{"formula": "PtAgCu2", "sg": "#12", "xc": "PBE", "remark": "doubtful: it includes the strain energy of another functional's geometry", "ΔH_f [eV per atom]": 0.02}